Simulation summary

formula, symmetry, method, result
CdAg2SiTeS3, Cm, r2SCAN, principal EFG component Vzz at the Te site 38.6 ×10²¹ V/m²; ηQ(Te) 0.76
Ga3FeSc3Ge2, P-62m, r2SCAN, principal EFG component Vzz at the Sc site 1.07 ×10²¹ V/m²; ηQ(Sc) 0.30; abs(CQ) for Sc 5.67 MHz; highest ν_NQR(Sc) 1.20 MHz; principal EFG component Vzz at the Fe site 0.55 ×10²¹ V/m²; ηQ(Fe) 0.00